First-principles data

formula	system	theory	remark	result
gas-phase reaction AlH2(NHtBu) → AlH2(NH2) + Me2C=CH2	-	ωB97M(2)//PBE0-D3(BJ)	not checked against measurements	reaction enthalpy at 298 K 61.3 kJ/mol
gas-phase reaction GaCl2(NHEt) → GaHCl2 + HN=CHMe	-	PBE0-D3(BJ)	not checked against measurements	reaction enthalpy at 298 K 132.4 kJ/mol; ΔS(298 K, 1 bar) for the reaction 158 J/(mol K)
the gas-phase abstraction Ru(C6H6)(chd) + Cl → Ru(cyclo[CH2CHCHCHCHCH])(C6H6) + HCl	chd: 1,3-cyclohexadiene	PBE0-D3(BJ)//ωB97X-D3(BJ)	the same calculation in ωB97M-V missed its lab check on transition metals' reaction enthalpies	enthalpy of reaction at 298 K -75.3 kJ/mol
gas-phase reaction SiH2Cl2 + HF → SiHFCl2 + H2	-	r2SCAN-D4//PBE0-D3(BJ)	-	reaction enthalpy at 298 K -138.0 kJ/mol
the gas-phase ligand exchange MoO2Br2 + AlH(CH3)2 → MoH(O)2Br + Al(CH3)2Br	-	ωB97M-V//ωB97X-D3(BJ)	not checked against measurements	enthalpy of reaction at 298 K -45.8 kJ/mol; free enthalpy of reaction Δ_rG at 100 °C and 1 bar -49.5 kJ/mol; free enthalpy of reaction Δ_rG at 200 °C and 1 bar -50.6 kJ/mol; free enthalpy of reaction Δ_rG at 300 °C and 1 bar -51.7 kJ/mol; free enthalpy of reaction Δ_rG at 400 °C and 1 bar -52.8 kJ/mol
gas-phase reaction PH2(NH2) → PH + NH3	-	PBE0-D3(BJ)	not checked against measurements	reaction enthalpy at 298 K 191.7 kJ/mol; ΔS(298 K, 1 bar) for the reaction 129 J/(mol K)
gas-phase reaction between MoO₂I₂ and SiH₂Cl₂ yielding the addition product MoO(SiH₂ClO)ClI₂	-	ωB97M-V//ωB97X-D3(BJ)	not checked against measurements	enthalpy of reaction at 298 K -15.4 kJ/mol; free enthalpy of reaction Δ_rG at 100 °C and 1 bar 49.0 kJ/mol; free enthalpy of reaction Δ_rG at 200 °C and 1 bar 67.5 kJ/mol; free enthalpy of reaction Δ_rG at 300 °C and 1 bar 85.9 kJ/mol; free enthalpy of reaction Δ_rG at 400 °C and 1 bar 104.3 kJ/mol
vapor-phase ligand metathesis of SiH₃N(CH₃)₂ with AlI₃ giving SiH₂IN(CH₃)₂ and AlHI₂	-	PBE0-D3(BJ)//ωB97X-D3(BJ)	not checked against measurements	enthalpy of reaction at 298 K 38.0 kJ/mol
the gas-phase silylation MoO2Br2 + SiH4 → MoO2(SiH3)Br + HBr	-	CCSD(T)//ωB97X-D3(BJ)	not checked against measurements; a species has a lower, rearranged form	enthalpy of reaction at 298 K 116.6 kJ/mol
gas-phase reaction Ru(EtCp)Me(CO)2 + NH3 → Ru(EtCp)(NH2)(CO)2 + CH4	-	ωB97M(2)//PBE0-D3(BJ)	not checked against measurements	reaction enthalpy at 298 K 12.0 kJ/mol
the gas-phase reaction Si(CH3)3(N(C(CH3)(NCH(CH3)2))(CH(CH3)2)) → CH3CH(CH3)NC(CH3)NC(CH3)CH3 + SiH(CH3)3	-	optB88-vdW//PBE0-D3(BJ)	not checked against measurements	reaction enthalpy at 298 K 111.3 kJ/mol
gas-phase reaction HfCp(NMe2)3 + NH3 → Hf(NH2)(NMe2)3 + CpH	-	r2SCAN-D4//PBE0-D3(BJ)	not checked against measurements	reaction enthalpy at 298 K 79.3 kJ/mol
the gas-phase ligand exchange InF3 + Al(CH3)2Cl → InClF2 + Al(CH3)2F	-	r2SCAN-D4//ωB97X-D3(BJ)	not checked against measurements	enthalpy of reaction at 298 K -82.0 kJ/mol
gas-phase reaction AlH2(OtBu) → AlH + tBuOH	-	PBE0-D3(BJ)	not checked against measurements	reaction enthalpy at 298 K 249.1 kJ/mol; ΔS(298 K, 1 bar) for the reaction 137 J/(mol K)
the gas-phase reaction Al(CH3CH(CH2)CH3)2(CH3O) → Al(CH3CH(CH2)CH3)(CH3O)(CH3) + CH3CHCH2	-	r2SCAN-D4//PBE0-D3(BJ)	the same calculation in ωB97M-V missed its lab check	reaction enthalpy at 298 K 76.5 kJ/mol
the gas-phase reaction CH3N(CH3)CH2CHNCH3 → HN(CH3)2 + CH2CHNCH2	-	RPBE//PBE0-D3(BJ)	not checked against measurements	reaction enthalpy at 298 K 43.5 kJ/mol
vapor-phase ligand metathesis of PtF₆ with AlH₃ giving PtHF₅ and AlH₂F	-	CCSD(T)//ωB97X-D3(BJ)	not checked against measurements; a large T1 diagnostic; a species has a lower, rearranged form; strong spin-orbit coupling is left out	enthalpy of reaction at 298 K -280.8 kJ/mol
protonolysis reaction RhH(CO)₄(g) + HI(g) → RhI(CO)₄(g) + H₂(g)	-	r2SCAN-D4//ωB97X-D3(BJ)	the same calculation in ωB97M-V missed its lab check on transition metals' reaction enthalpies	enthalpy of reaction at 298 K -37.1 kJ/mol
vapor-phase ligand metathesis of SiCl(CH₃)₃ with Zn(C₂H₅)₂ giving Si(CH₂CH₃)(CH₃)₃ and Zn(C₂H₅)Cl	-	PW6B95-D3(BJ)//ωB97X-D3(BJ)	not checked against measurements	enthalpy of reaction at 298 K -55.2 kJ/mol
protonolysis reaction AlH(CH₃)₂(g) + N₂H₄(g) → Al(NH₂NH)(CH₃)₂(g) + H₂(g)	-	CCSD(T)//ωB97X-D3(BJ)	-	enthalpy of reaction at 298 K -92.0 kJ/mol
gas-phase silylation Ir(acac)(cod) + SiH4 → Ir(SiH3)(cod) + Hacac	Hacac: acetylacetone (enol), acac: acetylacetonate, cod: 1,5-cyclooctadiene	PW6B95-D3(BJ)//ωB97X-D3(BJ)	not checked against measurements	enthalpy of reaction at 298 K 155.7 kJ/mol
gas-phase reaction SiH3I → SiH2I + H	-	ωB97M(2)//PBE0-D3(BJ)	not checked against measurements	reaction enthalpy at 298 K 377.7 kJ/mol
gas-phase reaction Ba(OiPr)2 → Ba(OH)(OiPr) + propene	-	r2SCAN-D4//PBE0-D3(BJ)	not checked against measurements	reaction enthalpy at 298 K 68.2 kJ/mol
gas-phase reaction SiBr3CH3 → SiBr2CH3 + Br	-	ωB97M(2)//PBE0-D3(BJ)	not checked against measurements	reaction enthalpy at 298 K 388.9 kJ/mol